DFT results

the aqueous cleavage of the B-O bond of B(OH)2-OSi(OH)3 (a cluster model of borosilicate glass) by HF2⁻, 6 further explicit waters, etchant at 1 mol/L, associative path
functional: PBE0-D3(BJ)/SMD//B3LYP-D4
remark: this method missed its lab check
ΔG_RC relative to isolated reactants (T = 25 °C): -2.3 kJ mol⁻¹
Gibbs energy of activation Δ‡G for TS1 measured from the isolated reactants (formation of the B-F bond, 25 °C): 32.6 kJ mol⁻¹
Gibbs free energy of the first intermediate (adduct) relative to the separated reactants at 25 °C: 2.0 kJ mol⁻¹
Gibbs free energy change from the separated reactants to the second intermediate, an adduct, at 25 °C: 18.9 kJ mol⁻¹
ΔG(separated reactants → B-O cleavage TS3) at 25 °C: 30.7 kJ mol⁻¹
Gibbs free energy of the product complex relative to the separated reactants at 25 °C: 8.6 kJ mol⁻¹

amorphous La2O3, reaction La-O + NH3 → La-NH2 + H-O of one molecule with one La-O bond, at one 3.6 Å bond picked for a low transition state and for a low product, with the attacked La bonded to 6 O, and the leaving O to 4 La at angles of 75°, 89°, 133° and 148° to the bond, before the molecule comes
functional: r2SCAN+rVV10
remark: a learned potential made the glass
q_Bader(attacked La): 2.09 e
Bader charge on the leaving O atom: -1.40 e

amorphous Nb2O5, reaction Nb-O + HF → Nb-F + H-O of one molecule with one Nb-O bond, mean over 3 typical bonds
functional: rev-vdW-DF2 on r2SCAN+rVV10 geometries
remark: barely checked against measurements; a learned potential made the glass; probably about 0.2 eV too low, to judge by coupled cluster on molecules; the search is unsure in glasses with a metal; many such bonds gave no path; at some sites the attacked bond doesn't fully break; at some sites a higher saddle may lie on the way
E(TS) − E(free molecule) − E(empty glass): 0.30 eV

Si(100)-(2×1), with one H on each dimer atom, reaction Si-H* + TaF5 → Si-TaF4* + HF (ligand exchange on a hydrogen-ended surface), 1.18 nm² cell
functional: transition-state theory on HSE06-D3(BJ)//r2SCAN+rVV10 with a ωB97M-V cluster correction
remark: not checked against measurements
log_10 k(300 °C) for barrier crossing by the adsorbed reactant (k in s⁻¹): -3.3
log_10 k(400 °C) for barrier crossing by the adsorbed reactant (k in s⁻¹): -0.8